Ag18In8GaAl9O36 in P-3m1 / r2SCANh / theoretical energy band gap 1.98 eV
Cu₂Hg₃S₄ in P2₁/c / DFT-HSE06 / theoretical energy band gap 1.38 eV